one tungsten atom on an unsupported 1T-SnS2 monolayer with two sulfur vacancies, one on each side, at the closest possible distance, adsorbed state, 46-atom supercell of the sheet by HSE06+rVV10 on r²SCAN+rVV10 geometries → E_HOMO − E_vac (atom side) -6.16 eV, LUMO energy referenced to vacuum at the atom-bearing face -4.93 eV
In on pristine free-standing 1L h-BN (single atom), adsorbed state, 72-atom supercell of the sheet by HSE06+rVV10 on r²SCAN+rVV10 geometries → E_HOMO − E_vac (atom side) -3.11 eV, LUMO energy referenced to vacuum at the atom-bearing face -2.21 eV
one chromium atom on an unsupported, defect-free monolayer of 1H-WS2, adsorbed state, 81-atom supercell of the sheet by HSE06+rVV10 on r²SCAN+rVV10 geometries → E_HOMO − E_vac (atom side) -4.11 eV, LUMO energy referenced to vacuum at the atom-bearing face -3.73 eV
one Cr atom on free-standing monolayer 1H-MoS2 with Re in place of one Mo, where it lands, in a periodic sheet of 81 atoms by HSE06+rVV10 on r²SCAN+rVV10 geometries → E_HOMO − E_vac (atom side) -4.50 eV, LUMO energy referenced to vacuum at the atom-bearing face -3.92 eV
one Y atom on free-standing monolayer 1H-MoS2 with O substituting both S atoms of one column, adsorbed state, 81-atom supercell of the sheet by HSE06+rVV10 on r²SCAN+rVV10 geometries → E_HOMO − E_vac (atom side) -4.00 eV, LUMO energy referenced to vacuum at the atom-bearing face -3.52 eV
one Li atom on a free-standing 1H-WS2 monolayer with a top-bottom S vacancy pair at the closest possible separation, adsorbed state, 79-atom supercell of the sheet by HSE06+rVV10 on r²SCAN+rVV10 geometries → E_HOMO − E_vac (atom side) -4.93 eV, LUMO energy referenced to vacuum at the atom-bearing face -4.00 eV
one copper atom on an unsupported 1T-PtSe2 monolayer with two selenium vacancies, one on each side, at the closest possible distance, adsorbed state, 46-atom supercell of the sheet by HSE06+rVV10 on r²SCAN+rVV10 geometries → E_HOMO − E_vac (atom side) -5.46 eV, LUMO energy referenced to vacuum at the atom-bearing face -4.52 eV
one Au atom on free-standing monolayer 1H-MoSe2 with two Se vacancies, one in each face and as close as they can be, where it lands, in a periodic sheet of 79 atoms by r²SCAN+rVV10 → E_HOMO − E_vac (atom side) -4.79 eV, LUMO energy referenced to vacuum at the atom-bearing face -4.18 eV
individual Bi atom on a free-standing 1H-WSe2 membrane with a hole of one W atom and the six Se atoms bonded to it, adsorbed state, 74-atom supercell of the sheet by HSE06+rVV10 on r²SCAN+rVV10 geometries → E_HOMO − E_vac (atom side) -5.53 eV, LUMO energy referenced to vacuum at the atom-bearing face -5.08 eV
one Cr atom on free-standing monolayer 1H-WSe2 with two neighbouring Se vacancies in the upper face, where it lands from above, in a periodic sheet of 79 atoms by HSE06+rVV10 on r²SCAN+rVV10 geometries → E_HOMO − E_vac (atom side) -5.09 eV, LUMO energy referenced to vacuum at the atom-bearing face -4.04 eV
single Cs atom on suspended single-layer 1H-MoSe2 with one V_Se in the top face, adsorbed from above, 80-atom sheet supercell by HSE06+rVV10 on r²SCAN+rVV10 geometries → E_HOMO − E_vac (atom side) -4.67 eV, LUMO energy referenced to vacuum at the atom-bearing face -3.40 eV
isolated iron atom on a free-standing hexagonal BN monolayer with a divacancy, adsorbed state, 70-atom supercell of the sheet by r²SCAN+rVV10 → E_HOMO − E_vac (atom side) -5.16 eV, LUMO energy referenced to vacuum at the atom-bearing face -3.74 eV